DFT results

[DFT (PBE)] HfZrSe3Te (space group #6): density of states within about 0.4 eV of the Fermi energy = 0.136 states/eV per atom
[DFT (PBEsol)] InGaSbBi (space group #160), neutral In monovacancy (V_In), 28 atoms per supercell: density of states within about 0.4 eV of the Fermi energy = 0.307 states/eV per atom
[DFT (r2SCAN)] Li-Pd compound LiPd7 (space group #225), Cu atom occupying a Li lattice site (Cu_Li), site fraction 1/4 (remark: doubtful): density of states within about 0.4 eV of the Fermi energy = 1.140 states/eV per atom
[PBE+D3(BJ)] HfZrTiSe6 (space group P3m1), Nb substituting for Zr, 1 in 4: density of states within about 0.4 eV of the Fermi energy = 0.267 states/eV per atom
[DFT (PBE)] tungsten rhenium oxide (WReO6) (space group #123), Ta atom occupying a W lattice site (Ta_W), site fraction 1/4: density of states within about 0.4 eV of the Fermi energy = 0.148 states/eV per atom
[DFT (PBE)] Pt-Pd compound PtPd2 (space group #164), Co atom occupying a Pd lattice site (Co_Pd) (next to 12 Pd), site fraction 1/16 (remark: doubtful): density of states within about 0.4 eV of the Fermi energy = 1.520 states/eV per atom, DOS spin polarization near E_F = -15.44 %
[DFT-LDA] zirconium titanium silicide (ZrTiSi4) (space group #38), Al atom occupying a Si lattice site (Al_Si) (site 4 of 4), site fraction 1/20: density of states within about 0.4 eV of the Fermi energy = 0.268 states/eV per atom
[SCAN] magnesium zinc selenide (Mg3ZnSe4) (space group #221) (remark: doubtful): density of states within about 0.4 eV of the Fermi energy = 0.038 states/eV per atom
[DFT (r2SCAN)] Ag-In-Sn compound Ag9In2Sn (space group #10), neutral Sn interstitial (Sn_i), 24 atoms per supercell: density of states within about 0.4 eV of the Fermi energy = 0.263 states/eV per atom
[DFT (r2SCAN)] Ca2Y2CAs2 (space group P-6m2), neutral C vacancy, 28-atom cell: density of states within about 0.4 eV of the Fermi energy = 0.268 states/eV per atom
[DFT (PBEsol)] zirconium titanium silicide (ZrTi3Si8) (space group #8): density of states within about 0.4 eV of the Fermi energy = 0.280 states/eV per atom
[DFT-LDA] Li-Zn compound LiZn3 (space group #194): density of states within about 0.4 eV of the Fermi energy = 0.218 states/eV per atom